Relaxed structures from a DFT study of CH3O adsorbed on Ir(111) precovered with 3.1 acac per nm²

They can include metastable forms and reference structures, such as a clean host or a free molecule. Learned potentials proposed many of the starting structures, and made any amorphous part.

A slab (C26H38Ir150O11), relaxed in rev-vdW-DF2 with the first 100 atoms held:
225
Lattice="13.643 0 0 -6.8215 11.8152 0 0 0 30" pbc="T T F"
Ir 1.364 0.788 6
Ir 4.093 0.788 6
Ir 6.821 0.788 6
Ir 9.55 0.788 6
Ir 12.279 0.788 6
Ir 0 3.151 6
Ir 2.729 3.151 6
Ir 5.457 3.151 6
Ir 8.186 3.151 6
Ir 10.914 3.151 6
Ir -1.364 5.514 6
Ir 1.364 5.514 6
Ir 4.093 5.514 6
Ir 6.822 5.514 6
Ir 9.55 5.514 6
Ir -2.729 7.877 6
Ir 0 7.877 6
Ir 2.729 7.877 6
Ir 5.457 7.877 6
Ir 8.186 7.877 6
Ir -4.093 10.24 6
Ir -1.364 10.24 6
Ir 1.364 10.24 6
Ir 4.093 10.24 6
Ir 6.822 10.24 6
Ir 0 0 8.228
Ir 2.729 0 8.228
Ir 5.457 0 8.228
Ir 8.186 0 8.228
Ir 10.914 0 8.228
Ir -1.364 2.363 8.228
Ir 1.364 2.363 8.228
Ir 4.093 2.363 8.228
Ir 6.822 2.363 8.228
Ir 9.55 2.363 8.228
Ir -2.729 4.726 8.228
Ir 0 4.726 8.228
Ir 2.729 4.726 8.228
Ir 5.457 4.726 8.228
Ir 8.186 4.726 8.228
Ir -4.093 7.089 8.228
Ir -1.364 7.089 8.228
Ir 1.364 7.089 8.228
Ir 4.093 7.089 8.228
Ir 6.821 7.089 8.228
Ir -5.457 9.452 8.228
Ir -2.729 9.452 8.228
Ir 0 9.452 8.228
Ir 2.729 9.452 8.228
Ir 5.457 9.452 8.228
Ir 0 1.575 10.456
Ir 2.729 1.575 10.456
Ir 5.457 1.575 10.456
Ir 8.186 1.575 10.456
Ir 10.914 1.575 10.456
Ir -1.364 3.938 10.456
Ir 1.364 3.938 10.456
Ir 4.093 3.938 10.456
Ir 6.822 3.938 10.456
Ir 9.55 3.938 10.456
Ir -2.729 6.301 10.456
Ir 0 6.301 10.456
Ir 2.729 6.301 10.456
Ir 5.457 6.301 10.456
Ir 8.186 6.301 10.456
Ir -4.093 8.665 10.456
Ir -1.364 8.665 10.456
Ir 1.364 8.665 10.456
Ir 4.093 8.665 10.456
Ir 6.821 8.665 10.456
Ir -5.457 11.027 10.456
Ir -2.729 11.027 10.456
Ir 0 11.027 10.456
Ir 2.729 11.027 10.456
Ir 5.457 11.027 10.456
Ir 1.364 0.788 12.684
Ir 4.093 0.788 12.684
Ir 6.821 0.788 12.684
Ir 9.55 0.788 12.684
Ir 12.279 0.788 12.684
Ir 0 3.151 12.684
Ir 2.729 3.151 12.684
Ir 5.457 3.151 12.684
Ir 8.186 3.151 12.684
Ir 10.914 3.151 12.684
Ir -1.364 5.514 12.684
Ir 1.364 5.514 12.684
Ir 4.093 5.514 12.684
Ir 6.822 5.514 12.684
Ir 9.55 5.514 12.684
Ir -2.729 7.877 12.684
Ir 0 7.877 12.684
Ir 2.729 7.877 12.684
Ir 5.457 7.877 12.684
Ir 8.186 7.877 12.684
Ir -4.093 10.24 12.684
Ir -1.364 10.24 12.684
Ir 1.364 10.24 12.684
Ir 4.093 10.24 12.684
Ir 6.822 10.24 12.684
Ir 8.183 0.012 14.923
Ir 1.358 2.345 14.925
Ir 12.269 2.336 14.915
Ir 4.076 2.351 14.886
Ir 6.826 2.369 14.883
Ir 9.541 2.362 14.894
Ir 0.009 4.721 14.897
Ir 2.72 4.73 14.898
Ir 5.462 4.736 14.918
Ir 8.182 4.717 14.895
Ir 10.907 4.724 14.88
Ir -4.084 7.107 14.891
Ir -1.349 7.102 14.922
Ir 1.366 7.093 14.935
Ir 4.098 7.09 14.927
Ir 6.823 7.095 14.898
Ir -2.731 9.434 14.914
Ir 5.462 9.448 14.9
Ir 0.005 9.46 14.905
Ir -4.108 11.804 14.91
Ir -1.373 11.802 14.873
Ir -5.447 9.451 14.959
Ir 2.727 9.451 14.95
Ir 4.078 11.807 14.972
Ir 6.809 11.794 14.951
Ir 5.444 1.57 17.029
Ir -1.381 3.947 17.015
Ir 4.105 3.91 17.04
Ir 8.223 6.289 17.034
Ir -2.713 11.023 17.041
Ir 0 1.595 17.115
Ir 2.763 1.598 17.113
Ir 8.155 1.619 17.139
Ir 10.924 1.609 17.114
Ir 1.372 3.945 17.13
Ir 6.815 3.957 17.096
Ir -2.717 6.297 17.061
Ir -0.02 6.277 17.115
Ir 2.743 6.307 17.104
Ir 5.451 6.284 17.104
Ir 1.378 8.613 17.098
Ir 6.849 8.615 17.134
Ir 2.675 11.043 17.126
Ir 5.427 11.016 17.11
Ir -0.044 11.068 17.099
Ir 9.573 3.964 17.171
Ir -4.051 8.66 17.18
Ir -1.311 8.7 17.239
Ir 4.137 8.687 17.18
Ir -5.443 11.047 17.163
O 10.802 2.214 19.061
C 9.718 3.068 19.111
O 0.951 8.515 19.068
C 4.921 9.227 19.137
O 5.158 10.593 19.078
C -0.055 10.658 19.143
O 2.956 1.341 19.247
O -0.139 1.375 19.215
C 8.437 2.166 19.179
O 6.694 3.793 19.202
O 2.862 6.036 19.221
O 5.667 6.25 19.182
C 6.326 8.533 19.185
O -4.087 8.638 19.216
C -0.296 9.118 19.162
O 2.342 11.035 19.209
C 1.443 4.091 19.259
O -0.174 5.884 19.251
C -5.444 11.318 19.291
H 8.731 6.748 19.507
H -3.136 6.803 19.477
C 2.674 4.845 19.61
C 2.607 0.223 19.723
H 1.48 3.096 19.717
H -0.87 11.171 19.677
C 0.265 0.351 19.817
H 8.727 1.307 19.792
C 7.307 2.854 19.777
C 0.276 4.84 19.776
C 6.217 7.212 19.781
C -4.037 7.384 19.801
H 7.001 9.154 19.784
H -5.425 10.339 19.781
C 1.247 10.919 19.807
H 10.751 4.688 20.085
H 2.985 9.177 20.116
C 9.873 4.053 20.257
H 8.99 4.701 20.346
H -1.147 7.524 20.325
C 4.004 8.836 20.285
H -2.095 9.036 20.335
H 3.95 7.745 20.383
C -1.084 8.616 20.355
H 3.652 3.176 20.538
H 4.601 4.712 20.521
C 3.605 4.269 20.636
H -0.902 3.4 20.774
H -3.375 10.417 20.821
H -4.013 7.486 20.907
C -3.471 11.508 20.911
H 4.335 0.168 21.004
C -0.36 4.328 21.034
H 6.187 1.616 21.088
C 13.393 0.151 21.215
C 6.841 2.502 21.162
H 10.015 3.5 21.206
C 6.597 6.963 21.217
H 4.388 9.278 21.227
H 12.343 0.469 21.255
H 6.977 5.939 21.339
H -0.582 8.909 21.296
C 1.32 10.951 21.31
H -1.065 5.058 21.45
H 6.662 10.919 21.53
H 6.252 3.321 21.593
H 3.21 4.51 21.642
H 7.34 7.687 21.569
H 2.213 11.498 21.643
H 1.41 9.906 21.658
H 7.684 2.242 21.816
H 0.407 4.065 21.779
H 5.692 7.068 21.839
H 0.41 11.371 21.756
H -4.052 11.713 21.829
H 0.337 0.778 21.912

A slab (C26H38Ir150O11), relaxed in rev-vdW-DF2 with the first 100 atoms held:
225
Lattice="13.643 0 0 -6.8215 11.8152 0 0 0 30" pbc="T T F"
Ir 1.364 0.788 6
Ir 4.093 0.788 6
Ir 6.821 0.788 6
Ir 9.55 0.788 6
Ir 12.279 0.788 6
Ir 0 3.151 6
Ir 2.729 3.151 6
Ir 5.457 3.151 6
Ir 8.186 3.151 6
Ir 10.914 3.151 6
Ir -1.364 5.514 6
Ir 1.364 5.514 6
Ir 4.093 5.514 6
Ir 6.822 5.514 6
Ir 9.55 5.514 6
Ir -2.729 7.877 6
Ir 0 7.877 6
Ir 2.729 7.877 6
Ir 5.457 7.877 6
Ir 8.186 7.877 6
Ir -4.093 10.24 6
Ir -1.364 10.24 6
Ir 1.364 10.24 6
Ir 4.093 10.24 6
Ir 6.822 10.24 6
Ir 0 0 8.228
Ir 2.729 0 8.228
Ir 5.457 0 8.228
Ir 8.186 0 8.228
Ir 10.914 0 8.228
Ir -1.364 2.363 8.228
Ir 1.364 2.363 8.228
Ir 4.093 2.363 8.228
Ir 6.822 2.363 8.228
Ir 9.55 2.363 8.228
Ir -2.729 4.726 8.228
Ir 0 4.726 8.228
Ir 2.729 4.726 8.228
Ir 5.457 4.726 8.228
Ir 8.186 4.726 8.228
Ir -4.093 7.089 8.228
Ir -1.364 7.089 8.228
Ir 1.364 7.089 8.228
Ir 4.093 7.089 8.228
Ir 6.821 7.089 8.228
Ir -5.457 9.452 8.228
Ir -2.729 9.452 8.228
Ir 0 9.452 8.228
Ir 2.729 9.452 8.228
Ir 5.457 9.452 8.228
Ir 0 1.575 10.456
Ir 2.729 1.575 10.456
Ir 5.457 1.575 10.456
Ir 8.186 1.575 10.456
Ir 10.914 1.575 10.456
Ir -1.364 3.938 10.456
Ir 1.364 3.938 10.456
Ir 4.093 3.938 10.456
Ir 6.822 3.938 10.456
Ir 9.55 3.938 10.456
Ir -2.729 6.301 10.456
Ir 0 6.301 10.456
Ir 2.729 6.301 10.456
Ir 5.457 6.301 10.456
Ir 8.186 6.301 10.456
Ir -4.093 8.665 10.456
Ir -1.364 8.665 10.456
Ir 1.364 8.665 10.456
Ir 4.093 8.665 10.456
Ir 6.821 8.665 10.456
Ir -5.457 11.027 10.456
Ir -2.729 11.027 10.456
Ir 0 11.027 10.456
Ir 2.729 11.027 10.456
Ir 5.457 11.027 10.456
Ir 1.364 0.788 12.684
Ir 4.093 0.788 12.684
Ir 6.821 0.788 12.684
Ir 9.55 0.788 12.684
Ir 12.279 0.788 12.684
Ir 0 3.151 12.684
Ir 2.729 3.151 12.684
Ir 5.457 3.151 12.684
Ir 8.186 3.151 12.684
Ir 10.914 3.151 12.684
Ir -1.364 5.514 12.684
Ir 1.364 5.514 12.684
Ir 4.093 5.514 12.684
Ir 6.822 5.514 12.684
Ir 9.55 5.514 12.684
Ir -2.729 7.877 12.684
Ir 0 7.877 12.684
Ir 2.729 7.877 12.684
Ir 5.457 7.877 12.684
Ir 8.186 7.877 12.684
Ir -4.093 10.24 12.684
Ir -1.364 10.24 12.684
Ir 1.364 10.24 12.684
Ir 4.093 10.24 12.684
Ir 6.822 10.24 12.684
Ir 8.183 0.012 14.923
Ir 1.358 2.345 14.925
Ir 12.269 2.336 14.915
Ir 4.076 2.351 14.886
Ir 6.826 2.369 14.883
Ir 9.541 2.362 14.894
Ir 0.009 4.721 14.897
Ir 2.72 4.73 14.898
Ir 5.462 4.736 14.918
Ir 8.182 4.717 14.895
Ir 10.907 4.723 14.88
Ir -4.084 7.107 14.891
Ir -1.349 7.102 14.922
Ir 1.366 7.093 14.935
Ir 4.098 7.09 14.927
Ir 6.823 7.095 14.898
Ir -2.731 9.434 14.914
Ir 5.462 9.448 14.9
Ir 0.005 9.46 14.905
Ir -4.108 11.804 14.91
Ir -1.373 11.802 14.873
Ir -5.446 9.451 14.959
Ir 2.727 9.451 14.95
Ir 4.078 11.807 14.972
Ir 6.809 11.794 14.951
Ir 5.445 1.57 17.029
Ir -1.382 3.947 17.015
Ir 4.105 3.91 17.041
Ir 8.223 6.289 17.034
Ir -2.713 11.023 17.041
Ir 0 1.595 17.115
Ir 2.763 1.598 17.113
Ir 8.155 1.619 17.139
Ir 10.924 1.609 17.113
Ir 1.371 3.945 17.13
Ir 6.815 3.957 17.096
Ir -2.717 6.297 17.061
Ir -0.02 6.277 17.115
Ir 2.743 6.308 17.104
Ir 5.451 6.284 17.104
Ir 1.378 8.613 17.098
Ir 6.849 8.615 17.134
Ir 2.675 11.043 17.126
Ir 5.427 11.016 17.109
Ir -0.044 11.068 17.099
Ir 9.573 3.964 17.171
Ir -4.051 8.659 17.18
Ir -1.311 8.7 17.239
Ir 4.137 8.687 17.18
Ir -5.443 11.047 17.163
O 10.802 2.214 19.061
C 9.718 3.068 19.111
O 0.951 8.515 19.068
C 4.921 9.227 19.137
O 5.159 10.593 19.078
C -0.055 10.658 19.143
O 2.956 1.341 19.247
O -0.138 1.374 19.215
C 8.436 2.167 19.179
O 6.694 3.794 19.202
O 2.86 6.037 19.221
O 5.667 6.25 19.182
C 6.327 8.533 19.185
O -4.087 8.638 19.216
C -0.296 9.119 19.162
O 2.342 11.036 19.209
C 1.443 4.091 19.259
O -0.174 5.884 19.252
C -5.444 11.318 19.291
H 8.731 6.748 19.507
H -3.136 6.803 19.477
C 2.674 4.844 19.607
C 2.607 0.222 19.723
H 1.479 3.096 19.716
H -0.869 11.171 19.677
C 0.265 0.35 19.817
H 8.726 1.308 19.792
C 7.308 2.856 19.777
C 0.276 4.841 19.777
C 6.218 7.212 19.781
C -4.037 7.384 19.801
H 7.002 9.154 19.784
H -5.424 10.338 19.781
C 1.248 10.919 19.807
H 10.752 4.687 20.085
H 2.986 9.178 20.118
C 9.874 4.053 20.257
H 8.992 4.702 20.347
H -1.148 7.525 20.326
C 4.005 8.836 20.285
H -2.095 9.037 20.336
H 3.949 7.745 20.382
C -1.084 8.617 20.355
H 3.649 3.175 20.54
H 4.604 4.707 20.512
C 3.607 4.269 20.633
H -0.898 3.399 20.777
H -3.377 10.418 20.825
H -4.014 7.486 20.907
C -3.471 11.509 20.911
H 4.337 0.167 21.002
C -0.358 4.329 21.035
H 6.186 1.621 21.091
C 13.393 0.151 21.215
C 6.843 2.505 21.163
H 10.016 3.499 21.206
C 6.597 6.962 21.217
H 4.39 9.277 21.227
H 12.343 0.467 21.255
H 6.983 5.94 21.337
H -0.582 8.91 21.297
C 1.32 10.951 21.31
H -1.064 5.058 21.451
H 6.664 10.919 21.53
H 6.257 3.326 21.595
H 3.216 4.516 21.64
H 7.337 7.69 21.571
H 2.214 11.497 21.643
H 1.408 9.907 21.658
H 7.687 2.243 21.816
H 0.41 4.069 21.78
H 5.691 7.062 21.838
H 0.411 11.374 21.756
H -4.051 11.718 21.829
H 0.336 0.779 21.912

A slab (C26H38Ir150O11), relaxed in rev-vdW-DF2 with the first 100 atoms held:
225
Lattice="13.643 0 0 -6.8215 11.8152 0 0 0 30" pbc="T T F"
Ir 1.364 0.788 6
Ir 4.093 0.788 6
Ir 6.821 0.788 6
Ir 9.55 0.788 6
Ir 12.279 0.788 6
Ir 0 3.151 6
Ir 2.729 3.151 6
Ir 5.457 3.151 6
Ir 8.186 3.151 6
Ir 10.914 3.151 6
Ir -1.364 5.514 6
Ir 1.364 5.514 6
Ir 4.093 5.514 6
Ir 6.822 5.514 6
Ir 9.55 5.514 6
Ir -2.729 7.877 6
Ir 0 7.877 6
Ir 2.729 7.877 6
Ir 5.457 7.877 6
Ir 8.186 7.877 6
Ir -4.093 10.24 6
Ir -1.364 10.24 6
Ir 1.364 10.24 6
Ir 4.093 10.24 6
Ir 6.822 10.24 6
Ir 0 0 8.228
Ir 2.729 0 8.228
Ir 5.457 0 8.228
Ir 8.186 0 8.228
Ir 10.914 0 8.228
Ir -1.364 2.363 8.228
Ir 1.364 2.363 8.228
Ir 4.093 2.363 8.228
Ir 6.822 2.363 8.228
Ir 9.55 2.363 8.228
Ir -2.729 4.726 8.228
Ir 0 4.726 8.228
Ir 2.729 4.726 8.228
Ir 5.457 4.726 8.228
Ir 8.186 4.726 8.228
Ir -4.093 7.089 8.228
Ir -1.364 7.089 8.228
Ir 1.364 7.089 8.228
Ir 4.093 7.089 8.228
Ir 6.821 7.089 8.228
Ir -5.457 9.452 8.228
Ir -2.729 9.452 8.228
Ir 0 9.452 8.228
Ir 2.729 9.452 8.228
Ir 5.457 9.452 8.228
Ir 0 1.575 10.456
Ir 2.729 1.575 10.456
Ir 5.457 1.575 10.456
Ir 8.186 1.575 10.456
Ir 10.914 1.575 10.456
Ir -1.364 3.938 10.456
Ir 1.364 3.938 10.456
Ir 4.093 3.938 10.456
Ir 6.822 3.938 10.456
Ir 9.55 3.938 10.456
Ir -2.729 6.301 10.456
Ir 0 6.301 10.456
Ir 2.729 6.301 10.456
Ir 5.457 6.301 10.456
Ir 8.186 6.301 10.456
Ir -4.093 8.665 10.456
Ir -1.364 8.665 10.456
Ir 1.364 8.665 10.456
Ir 4.093 8.665 10.456
Ir 6.821 8.665 10.456
Ir -5.457 11.027 10.456
Ir -2.729 11.027 10.456
Ir 0 11.027 10.456
Ir 2.729 11.027 10.456
Ir 5.457 11.027 10.456
Ir 1.364 0.788 12.684
Ir 4.093 0.788 12.684
Ir 6.821 0.788 12.684
Ir 9.55 0.788 12.684
Ir 12.279 0.788 12.684
Ir 0 3.151 12.684
Ir 2.729 3.151 12.684
Ir 5.457 3.151 12.684
Ir 8.186 3.151 12.684
Ir 10.914 3.151 12.684
Ir -1.364 5.514 12.684
Ir 1.364 5.514 12.684
Ir 4.093 5.514 12.684
Ir 6.822 5.514 12.684
Ir 9.55 5.514 12.684
Ir -2.729 7.877 12.684
Ir 0 7.877 12.684
Ir 2.729 7.877 12.684
Ir 5.457 7.877 12.684
Ir 8.186 7.877 12.684
Ir -4.093 10.24 12.684
Ir -1.364 10.24 12.684
Ir 1.364 10.24 12.684
Ir 4.093 10.24 12.684
Ir 6.822 10.24 12.684
Ir 2.712 0.009 14.941
Ir 5.451 0.026 14.933
Ir 1.37 2.346 14.882
Ir 4.081 2.354 14.918
Ir 6.814 2.381 14.921
Ir 9.551 2.363 14.904
Ir 12.257 2.363 14.909
Ir -0.016 4.72 14.895
Ir 2.73 4.743 14.883
Ir 5.464 4.734 14.889
Ir 8.184 4.728 14.907
Ir 10.905 4.72 14.901
Ir -4.096 7.115 14.886
Ir -1.369 7.109 14.883
Ir 1.371 7.098 14.902
Ir 4.101 7.087 14.931
Ir 6.815 7.096 14.933
Ir 2.724 9.44 14.903
Ir 5.449 9.444 14.943
Ir -2.737 9.47 14.899
Ir -0.021 9.457 14.935
Ir 8.181 9.455 14.947
Ir 1.339 11.797 14.916
Ir 4.098 11.809 14.921
Ir 6.817 11.798 14.902
Ir 8.185 1.546 17.049
Ir -0.014 1.586 17.027
Ir 1.357 3.955 17.025
Ir -2.728 6.302 17.037
Ir -0.02 6.275 17.042
Ir 10.929 1.547 17.113
Ir 5.473 1.615 17.114
Ir -1.34 3.938 17.126
Ir 4.081 3.946 17.053
Ir 6.905 3.954 17.082
Ir 2.734 6.285 17.092
Ir 8.236 6.324 17.056
Ir -1.359 8.595 17.093
Ir 4.089 8.634 17.118
Ir 6.841 8.63 17.147
Ir 1.362 8.665 17.12
Ir -5.463 11.034 17.13
Ir -2.73 11.043 17.089
Ir 0 11.042 17.144
Ir 2.725 11.041 17.053
Ir 2.696 1.61 17.159
Ir 9.581 3.943 17.166
Ir 5.48 6.226 17.222
Ir -4.034 8.675 17.229
Ir 5.454 11.019 17.181
H 1.688 3.795 19.081
C 4.418 4.099 19.096
O 6.791 4.388 19.065
O -1.833 8.435 19.087
C -2.746 10.639 19.133
O 5.342 1.84 19.211
O 2.659 1.931 19.217
C 5.605 5.085 19.159
O 2.431 6.276 19.232
C -3.049 9.108 19.152
O -5.613 11.382 19.242
O 10.581 1.59 19.294
C 9.787 3.873 19.302
O -1.455 4.082 19.293
C 1.385 8.436 19.272
O 6.612 8.683 19.257
O 3.759 8.816 19.28
C 5.675 10.911 19.294
O -0.346 11.015 19.256
H 0.646 2.404 19.487
C 9.633 2.413 19.533
C 1.669 2.794 19.643
H 3.558 4.564 19.591
C 1.435 6.996 19.56
H -3.547 11.204 19.633
H 0.477 8.885 19.684
C 2.593 9.163 19.656
C 4.725 2.799 19.754
C 11.086 4.299 19.85
H 8.949 4.418 19.757
C -1.46 10.9 19.82
H 4.816 11.369 19.797
C 6.91 11.594 19.777
C 5.957 9.552 19.875
H 8.14 0.933 20.012
H -4.193 7.558 20.136
H 7.602 2.638 20.207
C 8.442 1.942 20.32
H 6.48 6.669 20.312
C -3.906 8.607 20.303
H 0.346 5.353 20.405
C 5.605 6.011 20.354
H 4.686 6.613 20.361
H -0.553 6.915 20.35
H -4.824 9.203 20.385
C 0.424 6.44 20.517
H 3.165 11.047 20.575
H 1.812 3.056 20.714
C 2.445 10.231 20.705
H 1.428 10.636 20.684
H -0.692 1.392 20.935
C 0.025 0.563 21.057
H -2.767 6.014 21.084
C -2.557 4.938 21.211
H 1.012 0.948 21.331
C 4.59 2.715 21.253
H 5.652 5.414 21.286
H -3.344 8.679 21.255
C 5.732 9.298 21.345
C -1.438 10.925 21.326
H 8.74 1.909 21.389
H 0.753 6.678 21.548
H 5.319 8.294 21.49
H 4.319 1.697 21.558
H 3.852 3.432 21.633
H 5.568 2.964 21.699
H -1.581 4.83 21.697
H 2.611 9.764 21.695
H -1.209 9.9 21.671
H -2.415 11.206 21.739
H -0.655 11.599 21.697
H 10.289 4.521 21.843
H 5.061 10.039 21.792
H 6.704 9.332 21.867
H 6.459 11.744 21.869

A slab (C25H35Ir150O10), relaxed in rev-vdW-DF2 with the first 100 atoms held:
220
Lattice="13.643 0 0 -6.8215 11.8152 0 0 0 30" pbc="T T F"
Ir 1.364 0.788 6
Ir 4.093 0.788 6
Ir 6.821 0.788 6
Ir 9.55 0.788 6
Ir 12.279 0.788 6
Ir 0 3.151 6
Ir 2.729 3.151 6
Ir 5.457 3.151 6
Ir 8.186 3.151 6
Ir 10.914 3.151 6
Ir -1.364 5.514 6
Ir 1.364 5.514 6
Ir 4.093 5.514 6
Ir 6.822 5.514 6
Ir 9.55 5.514 6
Ir -2.729 7.877 6
Ir 0 7.877 6
Ir 2.729 7.877 6
Ir 5.457 7.877 6
Ir 8.186 7.877 6
Ir -4.093 10.24 6
Ir -1.364 10.24 6
Ir 1.364 10.24 6
Ir 4.093 10.24 6
Ir 6.822 10.24 6
Ir 0 0 8.228
Ir 2.729 0 8.228
Ir 5.457 0 8.228
Ir 8.186 0 8.228
Ir 10.914 0 8.228
Ir -1.364 2.363 8.228
Ir 1.364 2.363 8.228
Ir 4.093 2.363 8.228
Ir 6.822 2.363 8.228
Ir 9.55 2.363 8.228
Ir -2.729 4.726 8.228
Ir 0 4.726 8.228
Ir 2.729 4.726 8.228
Ir 5.457 4.726 8.228
Ir 8.186 4.726 8.228
Ir -4.093 7.089 8.228
Ir -1.364 7.089 8.228
Ir 1.364 7.089 8.228
Ir 4.093 7.089 8.228
Ir 6.821 7.089 8.228
Ir -5.457 9.452 8.228
Ir -2.729 9.452 8.228
Ir 0 9.452 8.228
Ir 2.729 9.452 8.228
Ir 5.457 9.452 8.228
Ir 0 1.575 10.456
Ir 2.729 1.575 10.456
Ir 5.457 1.575 10.456
Ir 8.186 1.575 10.456
Ir 10.914 1.575 10.456
Ir -1.364 3.938 10.456
Ir 1.364 3.938 10.456
Ir 4.093 3.938 10.456
Ir 6.822 3.938 10.456
Ir 9.55 3.938 10.456
Ir -2.729 6.301 10.456
Ir 0 6.301 10.456
Ir 2.729 6.301 10.456
Ir 5.457 6.301 10.456
Ir 8.186 6.301 10.456
Ir -4.093 8.665 10.456
Ir -1.364 8.665 10.456
Ir 1.364 8.665 10.456
Ir 4.093 8.665 10.456
Ir 6.821 8.665 10.456
Ir -5.457 11.027 10.456
Ir -2.729 11.027 10.456
Ir 0 11.027 10.456
Ir 2.729 11.027 10.456
Ir 5.457 11.027 10.456
Ir 1.364 0.788 12.684
Ir 4.093 0.788 12.684
Ir 6.821 0.788 12.684
Ir 9.55 0.788 12.684
Ir 12.279 0.788 12.684
Ir 0 3.151 12.684
Ir 2.729 3.151 12.684
Ir 5.457 3.151 12.684
Ir 8.186 3.151 12.684
Ir 10.914 3.151 12.684
Ir -1.364 5.514 12.684
Ir 1.364 5.514 12.684
Ir 4.093 5.514 12.684
Ir 6.822 5.514 12.684
Ir 9.55 5.514 12.684
Ir -2.729 7.877 12.684
Ir 0 7.877 12.684
Ir 2.729 7.877 12.684
Ir 5.457 7.877 12.684
Ir 8.186 7.877 12.684
Ir -4.093 10.24 12.684
Ir -1.364 10.24 12.684
Ir 1.364 10.24 12.684
Ir 4.093 10.24 12.684
Ir 6.822 10.24 12.684
Ir 8.182 0.012 14.929
Ir 1.359 2.345 14.928
Ir 12.27 2.336 14.918
Ir 4.077 2.353 14.889
Ir 6.827 2.368 14.887
Ir 9.541 2.362 14.898
Ir 0.008 4.72 14.899
Ir 2.72 4.73 14.9
Ir 5.464 4.738 14.923
Ir 8.176 4.719 14.897
Ir 10.91 4.725 14.881
Ir -4.087 7.096 14.869
Ir -1.346 7.098 14.919
Ir 1.365 7.094 14.939
Ir 4.097 7.092 14.931
Ir 6.821 7.095 14.901
Ir -2.719 9.445 14.878
Ir 5.461 9.447 14.905
Ir -5.457 9.461 14.928
Ir 0.006 9.459 14.908
Ir -4.109 11.808 14.909
Ir -1.371 11.806 14.877
Ir 2.725 9.45 14.957
Ir 4.075 11.81 14.979
Ir 6.809 11.795 14.955
Ir 5.447 1.571 17.03
Ir -1.377 3.945 17.017
Ir 4.109 3.911 17.042
Ir 8.247 6.307 17.044
Ir -2.722 11.005 17.043
Ir 0.006 1.589 17.119
Ir 2.767 1.594 17.114
Ir 8.162 1.619 17.147
Ir 10.93 1.609 17.123
Ir 1.372 3.944 17.133
Ir 6.818 3.96 17.102
Ir -2.733 6.317 17.07
Ir -0.023 6.275 17.113
Ir 2.742 6.311 17.108
Ir 5.45 6.287 17.108
Ir -4.042 8.649 17.069
Ir 1.364 8.612 17.11
Ir 6.883 8.627 17.142
Ir 2.671 11.04 17.135
Ir 5.428 11.015 17.115
Ir -0.049 11.064 17.105
Ir 9.569 3.969 17.15
Ir -1.346 8.7 17.241
Ir 4.143 8.684 17.181
Ir -5.431 11.027 17.184
O 10.835 2.292 19.062
C 9.727 3.117 19.097
O 0.887 8.492 19.081
C -0.357 9.109 19.149
C 4.934 9.212 19.136
C -0.081 10.641 19.147
O 5.15 10.588 19.079
O -0.119 1.36 19.219
O 2.964 1.361 19.241
C 8.473 2.182 19.185
O 6.692 3.769 19.206
O 2.864 6.046 19.222
O 5.726 6.261 19.19
C 6.345 8.56 19.187
O 2.323 11.007 19.226
C 1.446 4.098 19.264
O -0.182 5.881 19.251
C -5.404 11.316 19.316
C 2.672 4.859 19.618
H 1.488 3.103 19.723
C 6.351 7.216 19.728
H -0.883 11.177 19.679
C 0.287 0.342 19.829
C 2.625 0.254 19.751
H 8.787 1.326 19.792
C 7.324 2.84 19.778
C 0.267 4.836 19.773
H 6.996 9.2 19.793
H -5.39 10.356 19.847
C 1.228 10.872 19.818
H 10.71 4.82 19.986
H 2.992 9.057 20.114
C 9.852 4.167 20.191
H 8.953 4.798 20.229
H -1.381 7.518 20.192
C -1.214 8.596 20.297
C 4.038 8.809 20.3
H -2.185 9.107 20.292
H 3.691 3.201 20.512
H 4.078 7.724 20.459
C 3.603 4.288 20.647
H 4.585 4.768 20.566
H -0.946 3.393 20.717
H 8.125 7.183 20.905
H 4.372 0.215 21.004
C -0.391 4.303 21.011
C 7.056 6.938 21.024
C -3.474 11.637 20.995
H 6.267 1.534 21.076
H -3.462 10.543 21.093
C 13.399 0.143 21.221
H 12.343 0.443 21.243
C 6.857 2.463 21.156
H 9.998 3.676 21.174
H 4.381 9.332 21.215
H 6.954 5.883 21.308
H -0.711 8.78 21.267
C 1.292 10.866 21.322
H -1.09 5.034 21.433
H 6.68 10.916 21.548
H 6.21 3.243 21.576
H 1.36 9.812 21.643
H 3.178 4.476 21.652
H 2.191 11.39 21.675
H 7.706 2.259 21.824
H 0.361 4.008 21.759
H 6.656 7.587 21.821
H 0.386 11.291 21.772
H 2.819 0.226 21.879
H 0.32 0.786 21.923
